At the r²SCAN level, monoclinic Zr2Ti3Co2 (space group C2/m) shows an ε1 at 633 nm of -0.50 and an imaginary part of the dielectric constant at a wavelength of 633 nm of 25.

According to HSE06, trigonal BaNi2F6 (space group P-31m) has a computed smallest direct gap of 6.22 eV.

At the r²SCAN level, rhombohedral BaRh3 (space group R-3m) shows an unscreened Drude plasma energy of 3.00 eV, a minimum Drude plasma frequency over polarization directions of 1.99 eV, a lowest bulk plasmon energy of 10.66 eV, a localised surface plasmon Q factor (−ε1/ε2) for 633 nm light of 0.29, a solar absorptance of an opaque sample of 35 % and a light transmittance τv of a 10 nm layer of 21 %.

At the r²SCAN level, orthorhombic Zr2RhIr (space group Cmcm) shows an interband ε2 at 3 eV of 15 and an interband ε2 at 5 eV of 13.

According to r²SCAN, tetragonal Zr2Pd9Sb (space group P4/mmm) has a resistivity × MFP, worst axis of 68.3 ×10⁻¹⁶ Ω m².

According to r²SCAN, monoclinic PdBi (space group P21/c) has a resistivity × MFP, worst axis of 15.3 ×10⁻¹⁶ Ω m².

According to r²SCAN+U+rVV10, Rb2MnCl4F2 (space group I4/mmm) has an E above hull of 38 meV per atom and a density of 3.16 g cm⁻³.

At the r²SCAN level, PdCrIrO6 (space group P-31c) shows a magnetization M of 0.1 μB/atom.